Simulation summary

HfFeSe (F-43m), +2.4% uniaxial strain along [111], other dimensions held | DFT-PBEsol | average nearest-neighbor distance ⟨d_NN⟩: 2.492 Å | minimum first-shell coordination distance d_min of Se: 2.489 Å | maximum first-shell bond length around selenium: 2.551 Å
HgZnS2 (P3m1), on the lattice of CdZnS2 | DFT-PBE | average nearest-neighbor distance ⟨d_NN⟩: 2.401 Å | average Hg-site bond length (4 nearest neighbors): 2.543 Å
B2 Co1 Fe1 (Pmn2₁, no. 31), shear strain of +2.4% between the [001] and [100] directions | DFT-PBE | average nearest-neighbor distance ⟨d_NN⟩: 1.950 Å | minimum first-shell coordination distance d_min of Co: 2.084 Å | maximum first-shell bond length around cobalt: 2.136 Å
Au6 Sb1 Sn1 (Pmm2, no. 25), at the lattice parameters of Cu₆SnSb | DFT-PBE | average nearest-neighbor distance ⟨d_NN⟩: 2.702 Å | average Au-site bond length (12 nearest neighbors): 2.759 Å
BaCaZrTiO6 (F-43m), on the lattice of SrCaZrTiO6 | DFT-PBE | average nearest-neighbor distance ⟨d_NN⟩: 2.145 Å | average Ba-site bond length (12 nearest neighbors): 2.848 Å
vacancy-ordered double perovskite K2TiCl6 (Fm-3m), +1.6% uniaxial strain along [110], other dimensions held | DFT-PBEsol | average nearest-neighbor distance ⟨d_NN⟩: 2.579 Å | minimum first-shell coordination distance d_min of Ti: 2.332 Å | maximum first-shell bond length around titanium: 2.336 Å
As1 Ga1 (P6₃mc, no. 186), at the lattice parameters of InAs | DFT (LDA) | average nearest-neighbor distance ⟨d_NN⟩: 2.605 Å | average Ga-site bond length (4 nearest neighbors): 2.609 Å
SbTaP2Cl2 (P-6m2), on the lattice of SbTaAs2Cl2 | PBE+D3(BJ) | average nearest-neighbor distance ⟨d_NN⟩: 2.686 Å | average P-site bond length (3 nearest neighbors): 2.520 Å